compound & space group & case & functional & remark & Q (V_Co mechanism, equilibrium, Co-rich, from the most stable site) [eV] & Co-rich equilibrium activation enthalpy of diffusion via V_Si, with its most stable site as the zero of energy [eV] & Si-rich equilibrium activation enthalpy of diffusion via V_Co, with its most stable site as the zero of energy [eV] & Q (V_Si mechanism, equilibrium, Si-rich, from the most stable site) [eV] \\
\hline
CoSi₂ & Fm-3m & Cu impurity, chemical potentials bounded by the elemental phases or spontaneous vacancy formation, competing compounds not considered & optB86b-vdW on r²SCAN geometries & the same calculation in r2SCAN missed its lab check; this route is in doubt & 5.23 & 2.85 & 3.31 & 4.96 \\